DFT results

(Mg, Si)-codoped w-Al0.67Sc0.33N with Mg on 4.17% and Si on 4.17% of cation sites, zero external stress, single Al28Sc16Si2Mg2N48 SQS cell, concerted ferroelectric switching via layered hexagonal geometry; HSE06 on r²SCAN+rVV10 geometries (remark: not checked against measurements); energy barrier to polarisation reversal, ΔEb: 82.0 meV per formula unit
aqueous conversion of [Ce(C2H4O7P2)(H2O)4]⁻ (roughly pentagonal bipyramidal, doublet, ligand bound by 3 phosphoryl O, protonated at alcohol O) to [Ce(C2H5O7P2)(OH)(H2O)3]⁻ (octahedral, doublet, ligand bound by 2 phosphoryl O, protonated at alcohol O and phosphoryl O), balanced by liquid water; ligand, in any protonation state: 1-hydroxyethane-1,1-diphosphonate; PBE0-D3(BJ)/SMD//B3LYP-D4 with no outer waters (remark: not checked against measurements); change in standard Gibbs free energy at 25 °C: 4.9 kJ/mol
cubic InP [F-43m], rhodium atom occupying an indium lattice site, spin-polarized, total moment 1 μB at charge state +1 and 2 μB at charge state 0; DD-r²SCAN (remark: the spin is unsure; such barriers missed their lab check, and real ones can be far lower); Marcus electron-capture barrier, q = +1: 0.83 eV; Marcus barrier for valence-band hole capture by the 0 charge state: 0.22 eV
cubic Y2O3 [Ia-3], Si on Y's site next to a vacancy of Y, charge -1, spin 1/2, on the Y site with 6 O at a mean 2.28 Å and the Y site with 6 O at a mean 2.28 Å, about C1 symmetry, nucleus: Y with 6 O at 2.24 to 2.35 Å, 5.32 Å from the atom with the most spin; DD-PBE0 on HSE06 geometries (remark: this charge is never the stable one); Voronoi atomic spin population ρ: 0.001 electrons
amorphous Si3N4 surface with 4.3 F/nm² and 4.3 NH/nm², etch step (*N)SiF3 + CHF3(g) → *N(CHF2) + SiF4(g) (CHF3 breaking the last Si-N back bond; once the site has reacted with 2 HF), Si site with initial Si-F bond lengths of 1.57, 1.58 and 1.58 Å and Si-N of 1.67 Å, cleavage of the 1.67 Å bond, 1.16 nm² surface cell; r²SCAN+rVV10 (remark: one patch of a glass that a learned potential made; one site of one small amorphous model; the surface is metastable, as it has a lower form); ZPE correction to Ea (adsorbed state → TS): -0.08 eV; ΔZPE (separated reactants → TS): -0.06 eV; ΔE_ZPE of adsorption into the pre-reaction state: 0.02 eV
polar orthorhombic (Pca21) ZrO2 with uncompensated vacancies on 3.12% of the O sites, clamped to the polar phase's (001) plane at +2% biaxial strain, in its own lowest orientation, Zr32O62 cell; LDA (remark: not checked against measurements); energy relative to the polar orthorhombic Pca2_1 film: -3.0 meV per formula unit
tetragonal SrTiO3 [I4/mcm], aluminum–magnesium defect pair (Al_Ti–Mg_Ti), defect charge of -1; r²SCAN (remark: such values missed their lab check); initial-state O 1s core-level shift ΔEB with respect to the perfect crystal for the atom at 1.0 Å from the defect centre: 2.07 eV; initial-state chemical shift of the oxygen 1s binding energy, referenced to the perfect host, for the atom with the 3rd highest value among 3 distinct kinds located 2.5 Å from the centre of the defect: -0.20 eV; initial-state ΔEB(O 1s) w.r.t. perfect crystal (one atom at r = 2.5 Å from defect center, 2nd highest value of 3 site types at this r): -0.07 eV; initial-state O 1s BE shift vs. pristine bulk (one atom at 2.5 Å from the defect center, highest-valued of 3 distinct environments there): 2.35 eV; initial-state O 1s core-level shift ΔEB with respect to the perfect crystal for the atom at 2.7 Å from the defect centre: -0.25 eV; initial-state chemical shift of the oxygen 1s binding energy, referenced to the perfect host, for the atom with the 3rd highest value among 3 distinct kinds located 2.8 Å from the centre of the defect: -0.36 eV
orthorhombic Hf0.5Zr0.5O2(100) slab supported on non-crystalline SiO2, O atom (bonded to 1 Si at 1.62 Å, 1 Hf at 2.07 Å and 1 Zr at 2.45 Å; 3.1 Å from the defect's centre; 0.1 Å into the orthorhombic Hf0.5Zr0.5O2 from the interface) at an O vacancy with added F (charge -1; 0.7 Å into the orthorhombic Hf0.5Zr0.5O2 from the interface) in a stack; r²SCAN ΔSCF on HSE06 geometries (remark: atoms' shifts narrowly missed their lab check; one small model of the interface; the alloy is an ordered stand-in); chemical shift of the O 1s line relative to its mean in defect-free orthorhombic Hf0.5Zr0.5O2: 0.03 eV
Ge interstitial in a-Ta3N5, q = +2, average of the lowest-energy sites of the cells; r²SCAN (remark: this method missed its lab check; a learned potential made the glass; charge or spin leaves the guest in some cells); nearest-neighbor distance of Ge: 1.90 angstrom
ZB GaAs, arsenic–nitrogen defect pair (As_Ga–N_As), charge 0, C3v symmetry, local vibrational mode: the highest of 2, 2-fold degenerate; r²SCAN; harm. freq.: 622 1/cm; harmonic frequency calculated in the 64-atom host supercell with one k-point: 628 1/cm; harmonic frequency ω with nitrogen-15 substituted for the defect's nitrogen-14 atom: 603 1/cm
ZnTe [F-43m], under (111)[-1-12] shear, all other stress components relaxed; r²SCAN; strain normal to the shear plane at 1.4% shear strain: 0.0 %; strain normal to the shear plane at 3.5% shear strain: 0.0 %; strain normal to the shear plane at 7% shear strain: 0.1 %; strain normal to the shear plane at 10.5% shear strain: 0.3 %; strain normal to the shear plane at 14% shear strain: 0.5 %; strain normal to the shear plane at 17.5% shear strain: 0.9 %
substrate-free ultrathin film of anatase-type TiO2 (parent space group I41/amd, (101) orientation, 6 cation layers), 2×1 surface cell, unpassivated surfaces, 2 Dy_Ti and 1 V_O per 39 Å² supercell, dopants in the first (outermost) cation layer; r²SCAN on r²SCAN+rVV10 geometries (remark: the same calculation in r2SCAN+rVV10 missed its lab check); segregation energy of dysprosium relative to the middle of the film, negative if favourable: -0.327 eV per Dy
hydroxylated α-Al2O3(0001), with 15.3 bridging OH per nm², band of the symmetric Si-C stretch of CH3 bonded to Si (one mode per cell) at the reacting site before the step O-SiMe3* + ZnEt2 → O-ZnEt* + SiMe3Et (earlier: SiMe3(NMe2) binds at O-H and loses NMe2 as HNMe2), 1.4 nm² cell; rev-vdW-DF2 (remark: not checked against measurements); infrared intensity per cell for polarization perpendicular to the surface: 12 km/mol
the aqueous equilibrium [Ta(C2O4)2(OH)2(H2O)]⁻ + C2H2O4 ⇌ [Ta(C2O4)3(H2O)2]⁻ + H2O, ligand, in any protonation state: oxalate; ωB97M-V/SMD//B3LYP-D4 with 12 explicit outer waters (remark: not checked against measurements, and ωB97M-V/SMD's mean absolute error on binding constants is 2.5 log units; a species may have a lower form); log Keq at 25 °C: 3.6; ΔrG° at 25 °C: -20.4 kJ/mol
amorphous SiO2 with 4.1 OH per nm², C atom (in C7H9O2Si; bonded to 3 H and O) of the adsorbed product of the step O-SiPh(OMe)2* + H2O → O-SiPh(OH)(OMe)* + MeOH (earlier: SiPh(OMe)3 binds at O-H and loses OMe as MeOH), coverage 0.69 per nm²; PBEsol ΔSCF on r²SCAN+rVV10 geometries (remark: not checked against measurements; one small patch, and a learned potential made the glass; the surface is metastable, as it has a lower form; the product may have lower forms); core-level C 1s binding-energy shift relative to C bonded to 3 H and O in gaseous SiPh(OMe)3: 0.27 eV
amorphous In-Ga oxide (In:Ga = 1:1), O atom (bonded to 1 In and 2 Ga at 1.84 to 2.19 Å), defect-free, quenched sample 8; LAK on r²SCAN geometries (remark: such values missed their lab check; a learned potential made the glass); ¹⁷O quadrupole coupling C_Q (eQV_zz/h): 3.22 MHz
hydroxylated monoclinic HfO2(001) (bridging OH density 7.6 nm⁻²), those unreacted O-H bonds that were held in place (1 per cell) around the step O-H* + (O)2HfCl2* → (O)3HfCl* + HCl (earlier: HfCl4 binds at O-H and loses Cl as HCl, then the grafted group loses Cl as HCl to another O-H; one surface proton had also moved), lateral cell size 1.1 nm²; finite-field PBEsol (remark: not checked against measurements; the product may have lower forms; each bond is taken as a local mode); combined infrared band strength of their stretches following the step, for polarisation normal to the surface: 9 km/mol
the reactant complex of the gas-phase abstraction Sc(N(CH3)2)3 + NH2 → Sc(CH3NCH2)(N(CH3)2)2 + NH3, doublet; ωB97X-D3(BJ); entropy difference ΔS vs. free reactants (298 K, 1 bar): -129.8 J/(mol K); bond length d_Sc–N of the additional bond between the two reacting species: 2.03 angstrom; Mayer bond order of the extra scandium–nitrogen bond connecting the two reactant fragments: 0.94; net Hirshfeld charge on the first reactant moiety: 0.29 e; total spin population on the atoms of the first reactant: 0.99
the transition state in the aqueous cleavage of the Al-N bond of AlCl2(H2O)-NHAl(OH)2(H2O) (a cluster model of AlN) by water, 3 further explicit waters, in pure water, hydrolysis; at this point: Al-N breaks and H transfer; B3LYP-D4/C-PCM; Al–N(leaving group) distance: 3.235 angstrom; absolute value of the imaginary frequency: 73 1/cm
a shorted capacitor of polar (Pca21) Hf0.5Zr0.5O2 (001) between Ti-ended TiN(111) electrodes, 8 cation planes thick, ordered alloy, rock-salt TiN strained to fit the film, abrupt single-domain model, polarization counted from cubic fluorite, with Pt in place of the metal of the electrode's first plane at its top interface, polarized toward the top interface; r²SCAN+rVV10 (remark: not checked against measurements; an electrode reconstructed); out-of-plane internal field E_int in the film (positive if parallel to the polarization): 9.7 MV/cm
pristine MgO (100) facet, surface Mg atom (bonded to 5 O, and to O of the adsorbate; 0.1 Å above the adsorbate-free surface's top heavy atom) beside intact adsorbed iPrOH, adsorption density 0.71 nm⁻²; HSE06 ΔSCF on r²SCAN+rVV10 geometries (remark: its calibration, in a metal, may not carry over); binding energy Eb of the magnesium 2p3/2 level with respect to the vacuum level of the surface without adsorbates (calibrated to one measured line): 53.73 eV
diamond cubic Si [Fd-3m], bismuth–sulfur defect pair (Bi_Si–S_Si), charge-state-specific ground-state geometry; r²SCAN; relaxation volume in charge state 0: 12.7 Å³; formation energy sensitivity to equibiaxial tensile strain in the (001) plane for the defect with charge 0, ∂E_form/∂ε: -97 meV/%; lowest slope of formation energy vs. tensile strain among defect orientations, uniaxial stress along [110], charge 0: -77 meV/%; maximum ∂E_form/∂ε over orientations, uniaxial tension along [110] with lateral relaxation, charge state 0: -15 meV/%
amorphous In-Ga-Zn oxide (In:Ga:Zn = 2:1:2), O atom (bonded to 3 In; 3.25 Å from the defect) at an O vacancy with one H 2.9 Å away (charge -1; as H on metal; the missing O was bonded to 2 Ga and 1 Zn; the metals nearest to the vacant site are In at 2.1 Å, In at 2.1 Å, Zn at 2.2 Å, Zn at 3.3 Å and Ga at 3.4 Å); HSE06 on r²SCAN geometries (remark: such values missed their lab check; a learned potential made the glass; it may ionize in a larger cell; metals trap two of the electrons, and in HSE06 such forms are almost never as stable as charge +1; includes a lasting rearrangement of the glass); ¹⁷O quadrupole coupling C_Q (eQV_zz/h): 3.98 MHz
MoSi2 [I4/mmm], Re migration by the vacancy mechanism, on Mo's site, paired with a vacancy of Mo, rich limits set by the pure elements or spontaneous vacancies, ignoring other compounds; optB86b-vdW on r²SCAN geometries (remark: the same calculation in r2SCAN missed its lab check; may not be converged with the cell's size; a structure wasn't relaxed in its final electronic state; an upper bound; diffusion in real samples may be far faster); Q with thermal equilibrium vacancies (Mo-rich limit): 9.54 eV; Q with thermal equilibrium vacancies (Si-rich limit): 8.16 eV
a-GaZnO (Ga:Zn = 1:5), Zn atom (bonded to 4 O at 1.91 to 2.30 Å), defect-free quenched configuration #7; r²SCAN with semicore states (remark: such values missed their lab check; a learned potential made the glass); ⁶⁷Zn NMR quadrupolar coupling parameter C_Q: 28.1 MHz
bare monoclinic ZrO2(001), ordered monolayer of the phosphonic acid C10H6F17O3P (R-PO(OH)2 → RPO3H* + H*, R = 1H,1H,2H,2H-perfluorodecyl, H* on a surface anion); rev-vdW-DF2 (remark: not checked against measurements; the surface may rebuild to a lower form; a small difference, which magnifies errors; at one density or more, protons moved, so the layer isn't quite the equation's product; at one density or more, includes a rearrangement of the surface); energy change per molecule added on taking the packing density from 2.48 to 3.73 per nm² (negative if energy is released): -3.3 eV
ordered Ga0.125Al0.875N [Cm], manganese atom occupying a gallium lattice site, ordered phase of the alloy; HSE06 (remark: this method missed its lab check on levels); zero-phonon line for electron capture in charge state 0: 3.00 eV; E_rel (e⁻ capture at q = 0): 0.82 eV; ⟨ħω⟩ (e⁻ capture, initial q = 0): 87 meV; lower-bound Huang-Rhys factor for capture of an electron by the defect with charge 0: 9.5; classical barrier height Eb for radiationless electron capture at defect charge 0: 1.44 eV; luminescence band maximum for radiative capture of an electron by the defect with charge 0: 2.17 eV
a-GeSe, reaction Ge-Ge + H2O → Ge-OH + H-Ge of one molecule with one Ge-Ge bond, scission of a representative 2.56 Å Ge–Ge bond, attacked end attached to 1 Se and 2 Ge, leaving end to 1 Se and 3 Ge at 98°, 128° and 132° relative to the scissile bond; r²SCAN on r²SCAN+rVV10 geometries (remark: barely checked against measurements; a learned potential made the glass; probably about 0.2 eV too low, to judge by coupled cluster on molecules; the attacked bond doesn't fully break; includes a lasting rearrangement of the glass); saddle-point energy (isolated molecule + pristine glass taken as zero): 1.80 eV
zincblende CdTe [F-43m], fluorine atom occupying a tellurium lattice site, charge -1, atom: Cd with 1 Cd at 2.78 Å, 3 Te at 2.98 to 3.19 Å and 1 F at 3.16 Å, 2.1 Å from the defect; r²SCAN ΔSCF (remark: such values missed their lab check, which had only other elements); ΔEB(Cd 3d) relative to the perfect crystal: -0.62 eV; Cd 3d BE shift due to initial-state effects, relative to the perfect lattice: -0.59 eV; final-state relaxation contribution to the Cd 3d BE shift from the perfect-lattice value: -0.03 eV
the reaction SiH4* → SiH3* + H* on Mo(110) precovered with 2.7 N(CH3)2 per nm², 1.12 nm² cell; optB88-vdW//rev-vdW-DF2 (remark: the same calculation in rev-vdW-DF2 missed its lab check on clean surfaces' barriers); reverse barrier height, Eb,rev, from products at infinite separation on the surface: 0.43 eV; Ea,app (from the gas-phase reactant): -2.34 eV
amorphous 1:4:1 indium-gallium-zinc oxide, O atom (bonded to 3 Ga; 2.72 Å from the defect) at interstitial H (charge -1; as a hydroxyl; nearest metals Ga at 2.4 Å, Ga at 2.5 Å, Ga at 2.6 Å, Ga at 3.0 Å and In at 3.1 Å); LAK on r²SCAN geometries (remark: such values missed their lab check; a learned potential made the glass; metals trap two of the electrons, and in HSE06 such forms are almost never as stable as charge +1); ¹⁷O quadrupole coupling C_Q (eQV_zz/h): 5.84 MHz
rutile SnO2 [P4_2/mnm], platinum atom occupying a tin lattice site, charge +1, spin 1/2, about D2h symmetry, nucleus: O with 1 Pt at 1.94 Å and 2 Sn at 2.16 Å, 1.94 Å from the atom with the most spin, mean of 2 alike; HSE06; ¹⁷O hyperfine coupling (Axx + Ayy + Azz)/3: -20.0 MHz; ¹⁷O anisotropic HFCC A_aniso (A∥ = A_iso + 2A_aniso): -34.2 MHz; quadrupolar coupling constant χ of oxygen-17: -5.74 MHz; EFG asymmetry (Vxx − Vyy)/Vzz: 0.36; Voronoi atomic spin population ρ: 0.207 electrons; s-orbital spin population in the atom's PAW sphere: 0.004 electrons